Computed values

K₂TiO₆H₆ in R-3 | r²SCAN+rVV10 shifted to the HSE06 gap | direct absorption onset at α = 1 μm⁻¹: 5.15 eV | calculated absorption onset energy minus bandgap: 0.09 eV | direct absorption onset at α = 10 μm⁻¹: 5.51 eV | coefficient of direct absorption for 589 nm light: 0.00 per μm | theoretical maximum power conversion efficiency of a 0.5 μm thick solar cell from direct absorption: 0.0 %
CaMn(SeO4)2 in R-3 | r²SCAN+U shifted to the HSE06 gap | direct absorption onset at α = 1 μm⁻¹: 4.93 eV | calculated absorption onset energy minus bandgap: 1.02 eV | direct absorption onset at α = 10 μm⁻¹: 5.63 eV | coefficient of direct absorption for 589 nm light: 0.00 per μm | theoretical maximum power conversion efficiency of a 0.5 μm thick solar cell from direct absorption: 0.0 %
CdC₄N₂H₄Cl₂ in C2/m | r²SCAN+rVV10 shifted to the HSE06 gap | direct absorption onset at α = 1 μm⁻¹: 4.17 eV | calculated absorption onset energy minus bandgap: 0.33 eV | direct absorption onset at α = 10 μm⁻¹: 4.30 eV | coefficient of direct absorption for 589 nm light: 0.00 per μm | theoretical maximum power conversion efficiency of a 0.5 μm thick solar cell from direct absorption: 0.0 %
TiK₂CsF₆ in P2₁/c | r²SCAN+U shifted to the HSE06 gap | direct absorption onset at α = 1 μm⁻¹: 7.90 eV | calculated absorption onset energy minus bandgap: 4.62 eV | direct absorption onset at α = 10 μm⁻¹: 8.14 eV | coefficient of direct absorption for 589 nm light: 0.00 per μm | theoretical maximum power conversion efficiency of a 0.5 μm thick solar cell from direct absorption: 0.1 %
ZnCaSi₂N₄ in I-4 | r²SCAN shifted to the HSE06 gap | direct absorption onset at α = 1 μm⁻¹: 4.61 eV | calculated absorption onset energy minus bandgap: 0.47 eV | direct absorption onset at α = 10 μm⁻¹: 5.63 eV | coefficient of direct absorption for 589 nm light: 0.00 per μm | theoretical maximum power conversion efficiency of a 0.5 μm thick solar cell from direct absorption: 0.0 %
Ba₅Zn₂B₄O₁₂F₂ in C2/c | r²SCAN shifted to the HSE06 gap | direct absorption onset at α = 1 μm⁻¹: 6.17 eV | calculated absorption onset energy minus bandgap: 0.68 eV | direct absorption onset at α = 10 μm⁻¹: 7.09 eV | coefficient of direct absorption for 589 nm light: 0.00 per μm | theoretical maximum power conversion efficiency of a 0.5 μm thick solar cell from direct absorption: 0.0 %
Y₇LaO₁₂ in C2/c | r²SCAN shifted to the HSE06 gap | direct absorption onset at α = 1 μm⁻¹: 5.65 eV | calculated absorption onset energy minus bandgap: 0.08 eV | direct absorption onset at α = 10 μm⁻¹: 6.32 eV | coefficient of direct absorption for 589 nm light: 0.00 per μm | theoretical maximum power conversion efficiency of a 0.5 μm thick solar cell from direct absorption: 0.0 %
LiGdP4O12 in C2/c | r²SCAN shifted to the HSE06 gap | direct absorption onset at α = 1 μm⁻¹: 8.12 eV | calculated absorption onset energy minus bandgap: 0.04 eV | direct absorption onset at α = 10 μm⁻¹: 10.09 eV | coefficient of direct absorption for 589 nm light: 0.00 per μm | theoretical maximum power conversion efficiency of a 0.5 μm thick solar cell from direct absorption: 0.0 %
FeGeSbO₆ in P4₂nm | r²SCAN+U shifted to the HSE06 gap | direct absorption onset at α = 1 μm⁻¹: 3.89 eV | calculated absorption onset energy minus bandgap: 0.38 eV | direct absorption onset at α = 10 μm⁻¹: 4.10 eV | coefficient of direct absorption for 589 nm light: 0.00 per μm | theoretical maximum power conversion efficiency of a 0.5 μm thick solar cell from direct absorption: 0.1 %
Hf₂CdTeO₈ in Cmmm | r²SCAN shifted to the HSE06 gap | direct absorption onset at α = 1 μm⁻¹: 4.72 eV | calculated absorption onset energy minus bandgap: 0.93 eV | direct absorption onset at α = 10 μm⁻¹: 5.05 eV | coefficient of direct absorption for 589 nm light: 0.00 per μm | theoretical maximum power conversion efficiency of a 0.5 μm thick solar cell from direct absorption: 0.0 %
FeZnP₂O₇ in P-1 | r²SCAN+U shifted to the HSE06 gap | direct absorption onset at α = 1 μm⁻¹: 5.53 eV | calculated absorption onset energy minus bandgap: 1.42 eV | direct absorption onset at α = 10 μm⁻¹: 6.58 eV | coefficient of direct absorption for 589 nm light: 0.00 per μm | theoretical maximum power conversion efficiency of a 0.5 μm thick solar cell from direct absorption: 0.0 %
C12H12BiI3N2 in P-1 | r²SCAN shifted to the HSE06 gap with spin–orbit coupling | direct absorption onset at α = 1 μm⁻¹: 2.93 eV | calculated absorption onset energy minus bandgap: 0.04 eV | direct absorption onset at α = 10 μm⁻¹: 2.95 eV | coefficient of direct absorption for 589 nm light: 0.00 per μm | theoretical maximum power conversion efficiency of a 0.5 μm thick solar cell from direct absorption: 5.4 %
Dion–Jacobson layered perovskite Nb₂BiRbO₇ | r²SCAN shifted to the HSE06 gap | direct absorption onset at α = 1 μm⁻¹: 4.37 eV | calculated absorption onset energy minus bandgap: 0.48 eV | direct absorption onset at α = 10 μm⁻¹: 4.76 eV | coefficient of direct absorption for 589 nm light: 0.00 per μm | theoretical maximum power conversion efficiency of a 0.5 μm thick solar cell from direct absorption: 0.0 %
CaSrBaBr₆ in P-31c | r²SCAN+rVV10 shifted to the HSE06 gap | direct absorption onset at α = 1 μm⁻¹: 6.04 eV | calculated absorption onset energy minus bandgap: 0.22 eV | direct absorption onset at α = 10 μm⁻¹: 6.52 eV | coefficient of direct absorption for 589 nm light: 0.00 per μm | theoretical maximum power conversion efficiency of a 0.5 μm thick solar cell from direct absorption: 0.0 %
TbPbKCl₆ in P-31c | r²SCAN+rVV10 shifted to the HSE06 gap (remark: 4f levels left out) | direct absorption onset at α = 1 μm⁻¹: 5.72 eV | calculated absorption onset energy minus bandgap: 0.12 eV | direct absorption onset at α = 10 μm⁻¹: 5.75 eV | coefficient of direct absorption for 589 nm light: 0.00 per μm | theoretical maximum power conversion efficiency of a 0.5 μm thick solar cell from direct absorption: 0.0 %
C16H20Cl2N4O4 in C2 | r²SCAN+rVV10 shifted to the HSE06 gap | direct absorption onset at α = 1 μm⁻¹: 4.62 eV | calculated absorption onset energy minus bandgap: 0.10 eV | direct absorption onset at α = 10 μm⁻¹: 4.62 eV | coefficient of direct absorption for 589 nm light: 0.00 per μm | theoretical maximum power conversion efficiency of a 0.5 μm thick solar cell from direct absorption: 0.0 %
AgMoO₆As in P2₁2₁2₁ | r²SCAN shifted to the HSE06 gap | direct absorption onset at α = 1 μm⁻¹: 3.46 eV | calculated absorption onset energy minus bandgap: 0.09 eV | direct absorption onset at α = 10 μm⁻¹: 3.63 eV | coefficient of direct absorption for 589 nm light: 0.00 per μm | theoretical maximum power conversion efficiency of a 0.5 μm thick solar cell from direct absorption: 1.4 %
Ba4BiScTi4O15 in Cmmm | r²SCAN shifted to the HSE06 gap | direct absorption onset at α = 1 μm⁻¹: 3.69 eV | calculated absorption onset energy minus bandgap: 0.24 eV | direct absorption onset at α = 10 μm⁻¹: 3.98 eV | coefficient of direct absorption for 589 nm light: 0.00 per μm | theoretical maximum power conversion efficiency of a 0.5 μm thick solar cell from direct absorption: 0.6 %
NpBa₂TlF₈ in I-4m2 | r²SCAN shifted to the HSE06 gap | direct absorption onset at α = 1 μm⁻¹: 3.64 eV | calculated absorption onset energy minus bandgap: 0.32 eV | direct absorption onset at α = 10 μm⁻¹: 6.82 eV | coefficient of direct absorption for 589 nm light: 0.00 per μm | theoretical maximum power conversion efficiency of a 0.5 μm thick solar cell from direct absorption: 0.9 %
PbZnCl4 in I41/amd | r²SCAN shifted to the HSE06 gap with spin–orbit coupling | direct absorption onset at α = 1 μm⁻¹: 4.36 eV | calculated absorption onset energy minus bandgap: 0.14 eV | direct absorption onset at α = 10 μm⁻¹: 4.41 eV | coefficient of direct absorption for 589 nm light: 0.00 per μm | theoretical maximum power conversion efficiency of a 0.5 μm thick solar cell from direct absorption: 0.0 %
MnAgNa₂Cl₅ in Cmc2₁ | r²SCAN+U shifted to the HSE06 gap | direct absorption onset at α = 1 μm⁻¹: 4.86 eV | calculated absorption onset energy minus bandgap: 0.58 eV | direct absorption onset at α = 10 μm⁻¹: 5.93 eV | coefficient of direct absorption for 589 nm light: 0.00 per μm | theoretical maximum power conversion efficiency of a 0.5 μm thick solar cell from direct absorption: 0.0 %
Hf₂ON₂ in P1 | r²SCAN shifted to the HSE06 gap | direct absorption onset at α = 1 μm⁻¹: 3.57 eV | calculated absorption onset energy minus bandgap: 0.57 eV | direct absorption onset at α = 10 μm⁻¹: 4.20 eV | coefficient of direct absorption for 589 nm light: 0.00 per μm | theoretical maximum power conversion efficiency of a 0.5 μm thick solar cell from direct absorption: 1.3 %
C₁₆H₁₃N₃O₅ in P2₁ | r²SCAN+rVV10 shifted to the HSE06 gap | direct absorption onset at α = 1 μm⁻¹: 3.10 eV | calculated absorption onset energy minus bandgap: 0.03 eV | direct absorption onset at α = 10 μm⁻¹: 3.48 eV | coefficient of direct absorption for 589 nm light: 0.00 per μm | theoretical maximum power conversion efficiency of a 0.5 μm thick solar cell from direct absorption: 3.3 %
ZnCa₃O₄ in Cmmm | r²SCAN shifted to the HSE06 gap | direct absorption onset at α = 1 μm⁻¹: 4.74 eV | calculated absorption onset energy minus bandgap: 0.07 eV | direct absorption onset at α = 10 μm⁻¹: 5.58 eV | coefficient of direct absorption for 589 nm light: 0.00 per μm | theoretical maximum power conversion efficiency of a 0.5 μm thick solar cell from direct absorption: 0.0 %